Computed values

HSE06 hybrid DFT gives a substitutional Cd impurity at the In site in Ba₅InSi₂ (Fmmm, No. 69) (substituted fraction x = 1/4) a substitution energy of 0.49 eV.
PET-OMat-S (machine-learned potential) predicts that W substituting for Pd (site 2 of 2) in D024 TiPd3 (P63/mmc) (1 in 36) has a substitution energy of 2.12 eV.
r2SCAN+D3(BJ) predicts that a substitutional Al impurity at the In site (site 1 of 4) in In₄Te₂SeS (R3m, No. 160) (substituted fraction x = 1/16) has a substitution energy of -0.10 eV.
r2SCAN+D3(BJ) predicts that a substitutional Te impurity at the Sb site in Ga₂AlPSb₂ (Cm, No. 8) (substituted fraction x = 1/10) (remark: doubtful) has a substitution energy of 0.53 eV.
r2SCAN meta-GGA gives a substitutional In impurity at the Ir site in Zr₃IrRhAuZn₃ (P3, No. 143) (substituted fraction x = 1/6) a substitution energy of 1.51 eV.
GGA-PBEsol predicts that a substitutional Si impurity at the As site (site 2 of 2) in B₅P₂As₂Sb (R3m, No. 160) (substituted fraction x = 1/6) has a substitution energy of 0.49 eV.
GGA-PBEsol gives a substitutional Hf impurity at the Sr site in SrCu₂O₃ (Cmmm, No. 65) (substituted fraction x = 1/6) a substitution energy of -1.15 eV.
BEEF-vdW gives N substituting for Se in Sc2CuSe (P21/m) (1 in 8) (remark: doubtful: it includes the strain energy of another functional's geometry) a substitution energy of 0.29 eV.
PET-OMAD-S (machine-learned potential) predicts that a substitutional As impurity at the C site in Al₄CO₄ (Cmc2₁, No. 36) (substituted fraction x = 1/6) has a substitution energy of 1.27 eV.
r2SCAN meta-GGA predicts that a substitutional Hg impurity at the Al site in langasite-type Ca₃Al₃Si₂NbO₁₄ (substituted fraction x = 1/6) has a substitution energy of 9.67 eV.
PET-OMat-S (machine-learned potential) predicts that a substitutional Si impurity at the Ga site in Sc₄Pt₃Ga (R-3m, No. 166) (substituted fraction x = 1/4) has a substitution energy of 0.07 eV.
HSE06 hybrid DFT predicts that a substitutional Ge impurity at the Si site (site 1 of 2) in Hf₂NiSi₃ (Fmmm, No. 69) (substituted fraction x = 1/18) has a substitution energy of 0.64 eV.